Calculated properties

DFT-r2SCAN gives hexagonal CoZn3 (space group P6_3/mmc) (ISPIN = 1) a crystallographic density Dx of 8.53 g/cm³, a cohesive energy (E_coh) of 2.27 eV atom⁻¹ and a density of states at the Fermi level of 0.588 per eV per atom.
r2SCAN+rVV10 predicts that orthorhombic V3GeC (space group Cmcm) has a crystallographic density Dx of 6.68 g/cm³, an E_hull (compound itself excluded from the hull) of -3 meV atom⁻¹, a cohesive energy (E_coh) of 5.88 eV atom⁻¹ and a density of states at the Fermi level of 0.55 per eV per atom.
DFT-r2SCAN predicts that Sc4SeS4 (space group I4/m) has a crystallographic density Dx of 3.58 g/cm³, an E_hull (compound itself excluded from the hull) of 15 meV atom⁻¹, a cohesive energy (E_coh) of 5.54 eV atom⁻¹ and a density of states at the Fermi level of 0.36 per eV per atom.
r2SCAN+rVV10 predicts that tetragonal Cu3Hg2Ga3Te8 (space group P-4) has a crystallographic density Dx of 6.58 g/cm³, an E_hull (compound itself excluded from the hull) of 11 meV atom⁻¹ and a cohesive energy (E_coh) of 2.96 eV atom⁻¹.
DFT-r2SCAN gives monoclinic BaMo3O10 (barium trimolybdate) (space group P2_1/c) a crystallographic density Dx of 5.00 g/cm³, an E_hull (compound itself excluded from the hull) of 6 meV atom⁻¹ and a cohesive energy (E_coh) of 5.74 eV atom⁻¹.
DFT-r2SCAN gives Y2Pt5Ge3 (space group Ibam) a crystallographic density Dx of 12.51 g/cm³, an E_hull (compound itself excluded from the hull) of 37 meV atom⁻¹, a cohesive energy (E_coh) of 5.77 eV atom⁻¹ and a density of states at the Fermi level of 0.46 per eV per atom.
DFT-HSE06 predicts that triclinic Cs24Cr7WO28 (space group P1) has a crystallographic density Dx of 4.69 g/cm³.
DFT-r2SCAN predicts that orthorhombic Th5AsS4 (space group Immm) has a crystallographic density Dx of 9.36 g/cm³, an E_hull (compound itself excluded from the hull) of 9 meV atom⁻¹, a cohesive energy (E_coh) of 6.38 eV atom⁻¹ and a density of states at the Fermi level of 0.62 per eV per atom.
r2SCAN+rVV10 predicts that monoclinic SnS (stannous sulfide) (space group P2_1/m) has a crystallographic density Dx of 5.17 g/cm³ and a cohesive energy (E_coh) of 3.78 eV atom⁻¹. As measured, SnS (Pnma) has a cohesive energy of 682 kJ/mol (heats of formation). As measured, SnS (orthorhombic, Pnma) has a density of 5.08 g/cm³.
DFT-r2SCAN predicts that monoclinic Y2Ir2Ge (space group C2/c) has a crystallographic density Dx of 10.49 g/cm³, an E_hull (compound itself excluded from the hull) of 5 meV atom⁻¹, a cohesive energy (E_coh) of 6.22 eV atom⁻¹ and a density of states at the Fermi level of 0.66 per eV per atom.
DFT-r2SCAN predicts that delafossite CuCoO2 (space group R-3m) has a crystallographic density Dx of 6.56 g/cm³, an E_hull (compound itself excluded from the hull) of -57 meV atom⁻¹ and a cohesive energy (E_coh) of 4.69 eV atom⁻¹.
DFT-r2SCAN predicts that YSc5N6 (space group C2/m) has a crystallographic density Dx of 4.61 g/cm³, an E_hull (compound itself excluded from the hull) of 39 meV atom⁻¹ and a cohesive energy (E_coh) of 6.52 eV atom⁻¹.
DFT-r2SCAN predicts that trigonal BaCdO2 (space group P3_121) has a crystallographic density Dx of 5.97 g/cm³, an E_hull (compound itself excluded from the hull) of 65 meV atom⁻¹ and a cohesive energy (E_coh) of 4.19 eV atom⁻¹.
r2SCAN+rVV10 gives orthorhombic Sc7Au2Te2 (space group Imm2) a crystallographic density Dx of 6.38 g/cm³, an E_hull (compound itself excluded from the hull) of 29 meV atom⁻¹, a cohesive energy (E_coh) of 4.69 eV atom⁻¹ and a density of states at the Fermi level of 0.78 per eV per atom.
DFT-r2SCAN gives cubic Ga4As3P (space group P-43m) a crystallographic density Dx of 5.03 g/cm³, an E_hull (compound itself excluded from the hull) of 5 meV atom⁻¹ and a cohesive energy (E_coh) of 3.39 eV atom⁻¹.
r2SCAN+D4 gives triclinic HgGe15Si16S48 (space group P1) a crystallographic density Dx of 2.90 g/cm³ and an E_hull (compound itself excluded from the hull) of 33 meV atom⁻¹.
DFT-r2SCAN gives monoclinic USbSe4 (space group C2/m) a crystallographic density Dx of 6.03 g/cm³, an E_hull (compound itself excluded from the hull) of 36 meV atom⁻¹ and a cohesive energy (E_coh) of 3.91 eV atom⁻¹.
DFT-r2SCAN gives TiMo2B2 (space group P4/mbm) a crystallographic density Dx of 7.72 g/cm³, an E_hull (compound itself excluded from the hull) of 5 meV atom⁻¹, a cohesive energy (E_coh) of 6.35 eV atom⁻¹ and a density of states at the Fermi level of 0.21 per eV per atom.
r2SCAN+rVV10 gives rhombohedral PdTe (palladium monotelluride) (space group R-3m) a crystallographic density Dx of 8.58 g/cm³, an E_hull (compound itself excluded from the hull) of 72 meV atom⁻¹, a cohesive energy (E_coh) of 3.78 eV atom⁻¹ and a density of states at the Fermi level of 0.49 per eV per atom. As measured, PdTe (P63/mmc) has a cohesive energy of 626 kJ/mol (heats of formation). As measured, PdTe (kotulskite, nickeline type, P63/mmc) has a density of 9.18 g/cm³.
DFT-r2SCAN gives tetragonal ZrZn2Sn (space group P4/mmm) a crystallographic density Dx of 7.80 g/cm³, an E_hull (compound itself excluded from the hull) of -6 meV atom⁻¹, a cohesive energy (E_coh) of 3.30 eV atom⁻¹ and a density of states at the Fermi level of 0.26 per eV per atom.
DFT-r2SCAN predicts that HfZr (space group P-6m2) has a crystallographic density Dx of 9.77 g/cm³, an E_hull (compound itself excluded from the hull) of 31 meV atom⁻¹, a cohesive energy (E_coh) of 6.02 eV atom⁻¹ and a density of states at the Fermi level of 0.68 per eV per atom.
DFT-r2SCAN gives PtZn2Al (space group F-43m) a crystallographic density Dx of 10.30 g/cm³, an E_hull (compound itself excluded from the hull) of 189 meV atom⁻¹, a cohesive energy (E_coh) of 3.48 eV atom⁻¹ and a density of states at the Fermi level of 0.20 per eV per atom.
r2SCAN+rVV10 gives LaNbGe3 (space group P63/mmc) a crystallographic density Dx of 7.25 g/cm³, an E_hull (compound itself excluded from the hull) of -26 meV atom⁻¹, a cohesive energy (E_coh) of 5.33 eV atom⁻¹ and a density of states at the Fermi level of 0.51 per eV per atom.
DFT-r2SCAN predicts that Ti5Al2CN2 (space group R3m) has a crystallographic density Dx of 4.40 g/cm³, an E_hull (compound itself excluded from the hull) of 3 meV atom⁻¹, a cohesive energy (E_coh) of 6.01 eV atom⁻¹ and a density of states at the Fermi level of 0.46 per eV per atom.
DFT-PBEsol gives monoclinic Zr6N5 (space group C2/m) a crystallographic density Dx of 7.22 g/cm³, an E_hull (compound itself excluded from the hull) of -4 meV atom⁻¹ and a density of states at the Fermi level of 0.38 per eV per atom.
DFT-r2SCAN gives tetragonal Y2Pd4P3 (space group I-4m2) a crystallographic density Dx of 7.30 g/cm³, an E_hull (compound itself excluded from the hull) of 12 meV atom⁻¹, a cohesive energy (E_coh) of 4.98 eV atom⁻¹ and a density of states at the Fermi level of 0.20 per eV per atom.
DFT-r2SCAN gives orthorhombic TaPd6Cu5 (space group Pmmm) a crystallographic density Dx of 11.53 g/cm³, an E_hull (compound itself excluded from the hull) of 0 meV atom⁻¹, a cohesive energy (E_coh) of 4.58 eV atom⁻¹ and a density of states at the Fermi level of 0.30 per eV per atom.
r2SCAN+rVV10 predicts that Li3Ba2TaN4 (space group C2/c) has a crystallographic density Dx of 5.81 g/cm³, an E_hull (compound itself excluded from the hull) of -14 meV atom⁻¹ and a cohesive energy (E_coh) of 4.76 eV atom⁻¹.
r2SCAN+U predicts that Fe7Ti3O15 (space group Cc) has a crystallographic density Dx of 4.95 g/cm³ and an E_hull (compound itself excluded from the hull) of 30 meV atom⁻¹.
DFT-r2SCAN gives orthorhombic Y2CoC (space group Immm) a crystallographic density Dx of 5.04 g/cm³, an E_hull (compound itself excluded from the hull) of 41 meV atom⁻¹, a cohesive energy (E_coh) of 5.44 eV atom⁻¹ and a density of states at the Fermi level of 0.60 per eV per atom.
DFT-r2SCAN predicts that monoclinic Ca2Al2Ge3 (space group C2/m) has a crystallographic density Dx of 3.55 g/cm³, an E_hull (compound itself excluded from the hull) of 163 meV atom⁻¹, a cohesive energy (E_coh) of 3.68 eV atom⁻¹ and a density of states at the Fermi level of 0.18 per eV per atom.
r2SCAN+U+rVV10 gives trigonal Ni7RuO16 (space group P-3m1) a crystallographic density Dx of 5.38 g/cm³, an E_hull (compound itself excluded from the hull) of 195 meV atom⁻¹ and a density of states at the Fermi level of 0.09 per eV per atom.